First-principles data

Rb₂CrCl₄ in I4/mmm, (100) surface, d_slab = 7.4 Å by PBEsol+DMFT → largest screened d-shell local moment in the paramagnetic phase 3.957 μ_B, maximum equal-time d-shell moment 4.006 μ_B
LiCrSe₂ in P-3m1, (11-20) surface, d_slab = 10.9 Å by PBEsol+DMFT → largest screened d-shell local moment in the paramagnetic phase 3.313 μ_B, maximum equal-time d-shell moment 3.522 μ_B
Mn₃Fe in I4/mmm by PBEsol+DMFT → largest screened d-shell local moment in the paramagnetic phase 0.695 μ_B, maximum equal-time d-shell moment 2.157 μ_B, effective mass enhancement 1.862
Co2NiCuAl4 in Pmm2 by PBEsol+DMFT → largest screened d-shell local moment in the paramagnetic phase 0.166 μ_B, maximum equal-time d-shell moment 1.327 μ_B
NbO in Pm-3m, Gd dopant on a Nb site, 1/12 substitution by PBEsol+DMFT → largest screened d-shell local moment in the paramagnetic phase 0.123 μ_B, maximum equal-time d-shell moment 1.581 μ_B
Fe5Co3 in I4/mmm by PBEsol+DMFT → largest screened d-shell local moment in the paramagnetic phase 2.277 μ_B, maximum equal-time d-shell moment 2.598 μ_B
Co₂AsTe₂, 2D sheet by PBEsol+DMFT → largest screened d-shell local moment in the paramagnetic phase 0.098 μ_B, maximum equal-time d-shell moment 1.349 μ_B
K2ScRuO6 in Fm-3m by PBEsol+DMFT → largest screened d-shell local moment in the paramagnetic phase 0.352 μ_B, maximum equal-time d-shell moment 1.733 μ_B
CoNi₂Cu in P4/mmm by PBEsol+DMFT → largest screened d-shell local moment in the paramagnetic phase 1.070 μ_B, maximum equal-time d-shell moment 1.674 μ_B, effective mass enhancement 2.437
γ-TiAl in P4/mmm, Mg substituting for Al, 12.5% Mg by PBEsol+DMFT → largest screened d-shell local moment in the paramagnetic phase 0.356 μ_B, maximum equal-time d-shell moment 1.683 μ_B
Pd₂MnTe₄ in I4₁/amd by PBEsol+DMFT → largest screened d-shell local moment in the paramagnetic phase 3.265 μ_B, maximum equal-time d-shell moment 3.497 μ_B
VSnS₂Se₂ in Pm, P dopant on a Se site (site 1 of 4), dopant: P, 12.5% by PBEsol+DMFT → largest screened d-shell local moment in the paramagnetic phase 1.057 μ_B, maximum equal-time d-shell moment 1.993 μ_B
Mn2Sn3O8 in C2/m by PBEsol+DMFT → largest screened d-shell local moment in the paramagnetic phase 4.867 μ_B, maximum equal-time d-shell moment 4.880 μ_B
YMnCo4 in F-43m by PBEsol+DMFT → largest screened d-shell local moment in the paramagnetic phase 3.843 μ_B, maximum equal-time d-shell moment 3.943 μ_B
Sc₄Co₃Ga in P4/mmm, Zn dopant on a Ga site, 1/4 substitution by PBEsol+DMFT → largest screened d-shell local moment in the paramagnetic phase 0.266 μ_B, maximum equal-time d-shell moment 1.429 μ_B
CrAlF6 in P-31c, neutral F vacancy, 48-atom cell by PBEsol+DMFT → largest screened d-shell local moment in the paramagnetic phase 3.925 μ_B, maximum equal-time d-shell moment 3.959 μ_B
SmCoSb2 in P4/nmm, (100) surface, 6.4 Å film by PBEsol+DMFT → largest screened d-shell local moment in the paramagnetic phase 0.381 μ_B, maximum equal-time d-shell moment 1.470 μ_B, effective mass enhancement 1.413
NbV₅Mo₂ in I4/mmm, neutral vacancy on the Nb sublattice, 32-atom host supercell by PBEsol+DMFT → largest screened d-shell local moment in the paramagnetic phase 0.510 μ_B, maximum equal-time d-shell moment 1.979 μ_B
tetragonal MoGe₂, Pb dopant on a Mo site, dopant: Pb, 20% by PBEsol+DMFT → largest screened d-shell local moment in the paramagnetic phase 0.098 μ_B, maximum equal-time d-shell moment 1.761 μ_B
Mn3Fe2Co2 in R-3m, (11-20) surface, 4.8 Å film by PBEsol+DMFT → largest screened d-shell local moment in the paramagnetic phase 1.599 μ_B, maximum equal-time d-shell moment 2.610 μ_B, effective mass enhancement 2.301
CsCl-type CoSi in Pm-3m, Nb dopant on a Co site, dopant: Nb, 6.25% by PBEsol+DMFT → largest screened d-shell local moment in the paramagnetic phase 0.367 μ_B, maximum equal-time d-shell moment 1.669 μ_B
Ta₆Nb in C2/m, (100) surface, d_slab = 5.1 Å by PBEsol+DMFT → largest screened d-shell local moment in the paramagnetic phase 0.064 μ_B, maximum equal-time d-shell moment 1.704 μ_B, effective mass enhancement 1.005
MnPdO₄ in C2/m by PBEsol+DMFT (remark: not the ground state) → largest screened d-shell local moment in the paramagnetic phase 2.945 μ_B, maximum equal-time d-shell moment 3.147 μ_B
MnCo₃Se₄ in P-43m, Cu dopant on a Mn site, 1/4 substitution by PBEsol+DMFT → largest screened d-shell local moment in the paramagnetic phase 0.618 μ_B, maximum equal-time d-shell moment 2.151 μ_B